Computed values

compound  symmetry  case  theory  remark  result
tetragonal tungsten disilicide  -  neutral interstitial B (Bᵢ), 27-atom cell, from the pure elements  DFT-LDA  doubtful: it includes the strain energy of another functional's geometry  formation enthalpy 3.22 eV
ordered Ba₀.₅Sr₀.₅TiO₃  Fm3̄m  -  AM05  doubtful: the cell and its end members may not have kept one structure  excess enthalpy over a mechanical mixture of Pm3̄m SrTiO₃ and Pm3̄m BaTiO₃ 7.082 meV atom⁻¹